Simulation summary

We ran r2SCAN+rVV10 on the reaction Ru(EtCp)(NC4H4) → C11H12NRu* + H* (by C-H scission; Ru(EtCp)(NC4H4) = (ethylcyclopentadienyl)(pyrrolyl)ruthenium) on bare Ru(0001) (1.01 nm² cell) (remark: crowded by its periodic images) and found that its Bader partial charge on the reacting Ru atom in the transition-state structure is 0.07 e, its Bader partial charge on the reacting C atom in the transition-state structure is -0.24 e and its Bader partial charge on the reacting H atom in the transition-state structure is -0.01 e. We ran r2SCAN on a Zn atom (neighbours O at 1.87, 1.91 and 1.92 Å; H at 1.76 Å; nearest metal Zn at 2.81 Å; 1.76 Å from the defect) at interstitial H (charge 0; as H on metal; nearest metals Zn at 1.7 Å, Zn at 1.8 Å, Ga at 2.6 Å, Ga at 3.3 Å and Zn at 3.3 Å) in low-density a-InGaZnO4 (ρ = 5.53 g/cm³) (remark: a learned potential made the glass; the isotropic part lacks core polarization; this form is never the stable one in HSE06) and found that its Fermi contact term a_iso for ⁶⁷Zn is -35.5 MHz, its smallest-magnitude ⁶⁷Zn A-tensor principal component is -20.9 MHz, its intermediate-magnitude principal value of the ⁶⁷Zn hyperfine tensor is -36.4 MHz and its principal ⁶⁷Zn HFCC (largest in magnitude) is -49.2 MHz. We ran ωB97M-V without VV10//ωB97X-D3(BJ) on gaseous Mo(PF3)2 (name: bis(trifluorophosphine)molybdenum) (remark: not checked against measurements; a ground state's spin is unsure) and found that its mean electronic polarisability at zero frequency is 14.5 Å3. We ran PBEsol (partly with r2SCAN force constants) + T-matrix and Boltzmann transport on H_{i} in monoclinic gallium(III) oxide (direction-averaged, q = +1, n_def = 1e20 cm⁻³, carrier-phonon scattering not included) (remark: the same calculation in r2SCAN missed its lab check on dopants that give free carriers; the defect's scattering is probably a little low; rough, as an atom is too loosely held to be harmonic) and found that its lattice thermal conductivity κL at 300 K with the defect modeled as a massless force-constant perturbation is 14.8 W m-1 K-1. We ran harmonic transition-state theory on rev-vdW-DF2 on on Ir(211), the step BH2OC(CH3)(CHC(CH3)(O))(a) → acac(a) + BH2(a) (acac: acetylacetonate) (remark: this method missed its lab check on barriers; the barrier may be far too high, as the path may not begin at the reactant's lowest pose; the saddle is mainly another motion than the bond's breaking; further bonds break past the saddle) and found that its base-10 logarithm of the per-site reverse rate constant in s⁻¹ at 300 °C and unit coverages is 4.1 and its log10 γ at 300 °C, γ = reaction probability per gas-surface collision is 0.0. When an unsupported 6-cation-layer HfO2 (001) slab cleaved from the monoclinic P21/c phase (peroxo groups on both surfaces from 1 additional O per 26 Å² on each) is calculated with one-shot HSE06 on r2SCAN+rVV10 orbitals and geometries (remark: not checked against measurements; the k-mesh can miss a band edge), the EA (bulk band edge, mean of both faces) is 2.89 eV. We ran ωB97X-D3(BJ) on the gas-phase ligand exchange CoCp2 + AlH3 → CoHCp + AlH2Cp and found that its transition-state entropy at 298 K and 1 bar (relative to the separated reactants, doublet path, step 1 of 2) is -146.5 J/(mol K) and its zero-point contribution to the transition-state enthalpy (relative to the separated reactants, doublet path, step 1 of 2) is 8.9 kJ/mol. When Ga_{Si} in sinoite (disilicon dinitride oxide) is calculated with DD-RSH-CAM (remark: a lower state may be missing; this method missed its lab check on levels), the emission FWHM at 300 K for electron capture in charge state 0 is 0.83 eV. When one HF molecule in a-SiOCN containing 11 at.% H (Si40O40N18C10H14 cell) (transition state at a single cell's bottleneck: centre to nearest atom of the empty glass 2.74 Å, shortest guest–glass separation H···O 2.33 Å) is calculated with r2SCAN+rVV10 (remark: the glass is a bond-switching model; for the intact gas, which may also react with the glass), the harmonic wavenumber ν̃ of the highest-frequency guest mode in a rigid glass matrix is 3980 cm⁻¹, the 2nd highest harmonic frequency of the guest (host atoms fixed) is 440 cm⁻¹, the 3rd highest harmonic frequency of the guest (host atoms fixed) is 140 cm⁻¹, the 4th highest harmonic vibrational wavenumber of the guest in the rigid glass is 110 cm⁻¹ and the 5th highest harmonic vibrational wavenumber of the guest in the rigid glass is 60 cm⁻¹. When a C atom (bonded to 2 H and 2 C; one of 2 alike) of intact adsorbed BuNH2 on dried amorphous SiO2, with strained, exposed Si and 1.4 free OH per nm² (coverage 0.69 per nm²) is calculated with HSE06 ΔSCF on r2SCAN+rVV10 geometries (remark: its lab check passed, but had no case like this; one small patch, and a learned potential made the glass; the surface is metastable, as it has a lower form), the C 1s core-electron binding energy (CEBE) from the adsorbate-free substrate's vacuum level on a scale anchored to one measured line is 290.87 eV. When the reaction Si2H5* → SiH(SiH3)* + H* (decomposition of an adsorbed fragment; the group's H moves to a surface Si atom that is three or more bonds from its site, and its Si atom bonds to a surface Si atom that is bonded to its site) at the two atoms of one dimer (Si-Si2H5 and Si-H) on otherwise clean Si0.5Ge0.5(001)-(2×1) coherently strained to Si (−2.0% strain) (2.36 nm² slab cell) is calculated with RPBE//r2SCAN+rVV10 (remark: r2SCAN+rVV10 missed its lab check on barriers; a lower path may exist; a spin crossing wasn't calculated; a structure isn't fully relaxed; one random arrangement of the alloy), the energy barrier is 1.14 eV, the reverse barrier is 0.47 eV and the overall activation energy, largest rise from any state to a later one is 1.21 eV. We ran scalar-relativistic r2SCAN on a free pair of neutral nitrogen and manganese atoms (lowest state found, referenced to the free atoms) (remark: not checked against measurements) and found that its interatomic potential at 0.4 Å is 733.2 eV, its interatomic potential at 0.45 Å is 532.6 eV, its interatomic potential at 0.5 Å is 385.8 eV, its interatomic potential at 0.6 Å is 201.1 eV, its interatomic potential at 0.7 Å is 105.2 eV and its interatomic potential at 0.8 Å is 55.88 eV. When an isolated Mo adatom on Mo(110) with 0.25 ML of Mn substituted into the surface layer is calculated with transition-state theory on r2SCAN+rVV10 with PBEsol's prefactor (remark: not checked against measurements; the added element's arrangement is assumed; the prefactor is assumed, and may be tenfold off), the exchange rate per path with a surface atom at 25 °C is 4.5e-24 s⁻¹, the exchange rate per path with a surface atom at 100 °C is 6.7e-17 s⁻¹, the exchange rate per path with a surface atom at 250 °C is 1e-08 s⁻¹ and the exchange rate per path with a surface atom at 400 °C is 0.00035 s⁻¹. We ran r2SCAN on the Σ31 (7-32)[11-2] symmetric tilt grain boundary in fcc Cu (remark: not checked against measurements; a lower structure may exist; may depend on the cell's size) and found that its separation work is 2.98 J/m^2. When tetraisopropoxohafnium adsorbed on OH-terminated amorphous TiO2 (4.1 OH nm⁻²) (lateral cell area: 1.46 nm²) is calculated with transition-state theory on r2SCAN+rVV10 (remark: not checked against measurements; one patch of a glass that a learned potential made), the Arrhenius activation energy of molecular desorption at 250 °C is 2.90 eV, the log10 A (s⁻¹), molecular desorption, 250 °C is 23.5, the decadic logarithm of the molecular desorption rate constant in s⁻¹ at 150 °C is -11.1, the decadic logarithm of the molecular desorption rate constant in s⁻¹ at 250 °C is -4.5, the decadic logarithm of the molecular desorption rate constant in s⁻¹ at 350 °C is 0.0 and the decadic logarithm of the molecular desorption rate constant in s⁻¹ at 450 °C is 3.2. We ran r2SCAN+rVV10 with HSE06 band edges on a Cu atom occupying a B lattice site in h-BN (P6_3/mmc) (remark: a further charge may be stable; this method missed its lab check) and found that its maximum stable charge state, q_max is 1 e and its q_min (lowest stable charge state) is -2 e.